Simulation summary

1. C$_2$NF$_3$ [Pnma]: GW (G0W0 from r2SCAN) theoretical VBM–CBM gap 13.29 eV
2. Ru$_2$P$_2$Se [Pbcn]: r2SCAN+rVV10 heat of formation -0.42 eV per atom
3. Fe$_2$Ge [Pbcm]: r²SCAN density ρ 8.04 g/cm³, E$_{compound}$ − E$_{competing}$ phases 110 meV atom⁻¹, energy of cohesion 4.36 eV per atom, density of states at the Fermi level 0.64 per eV per atom
4. AuCd [P213], (110) surface: r²SCAN E$_{surf}$ 0.78 J/m²